First-principles data

one-shot HSE06 on r2SCAN+rVV10 orbitals and geometries gives a free-standing (010) film of 6 cation layers cut from monoclinic (P21/c) ZrO2 (with 1 HCl taken up on each face per 27 Å² cell) (remark: this method missed its lab check; sensitive to the arrangement of H; the k-mesh can miss a band edge) an ionisation potential from the bulk valence band maximum averaged over the two faces of 9.10 eV. one-shot HSE06 on r2SCAN+rVV10 orbitals and geometries predicts that a substrate-free Hf$_{0.5}$Zr$_{0.5}$O$_2$ film 12 cation layers thick, cut parallel to the (110) plane of the monoclinic P21/c crystal (alternating Hf and Zr planes, bare surfaces) (remark: this method missed its lab check; the k-mesh can miss a band edge) has an ionization energy from the bulk VBM at the surface with the higher vacuum level of 6.95 eV and an ionization energy from the bulk VBM at the surface with the lower vacuum level of 6.84 eV.